Calculated properties

HSE06 run on melilite-type MgBa2Ge2O7, (001)-oriented surface, top layer 2 Ba, then 2 O, from the bulk band edges finished: ionisation energy = 4.4 eV
r²SCAN run on B2 CoFe, dilute Pt solute (remark: it replaces Co; with a chemical potential of -0.33 eV for the replaced atom) finished: solution energy relative to the elemental solute = -0.09 eV
r²SCAN run on Ba2CrO5 (C2/m), (001) surface, ending in O over CrO finished: outward relaxation of surface O atoms relative to the slab center = -0.31 Å
HSE06 run on SmSeO3Cl (No. 62), (001)-oriented surface, top layer OCl, then Se, from the bulk band edges (remark: 4f levels left out) finished: ionisation energy = 8.2 eV
r²SCAN run on BeLiP (No. 129), (100)-oriented surface, top layer BeLiP, then BeLiP finished: mean of the two principal surface stresses (tension positive) = 0.3 N/m
r2SCAN with HSE06 band edges run on tetragonal erbium pyrogermanate, substitutional magnesium impurity at the erbium site (MgEr) finished: number of unpaired non-4f electrons (q = +1) = 0.00, number of unpaired non-4f electrons (q = 0) = 1, number of unpaired non-4f electrons (q = -1) = 0.00
HSE06 run on spinel tin(IV) nitride (No. 227), substitutional carbon impurity at the nitrogen site (CN) finished: (3+/+) defect level above the top of the valence band = 0.53 eV, (3+/+) defect level below the bottom of the conduction band = 1.11 eV, (+/0) defect level above the top of the valence band = 0.73 eV, (+/0) defect level below the bottom of the conduction band = 0.91 eV, (0/−) defect level above the top of the valence band = 1.06 eV, (0/−) defect level below the bottom of the conduction band = 0.57 eV
HSE06 run on Cd2Ge2As3P (C2), Nd on Cd's site (remark: 4f levels left out) finished: (+/0) defect level above the top of the valence band = 0.82 eV, (+/0) defect level below the bottom of the conduction band = 0.00 eV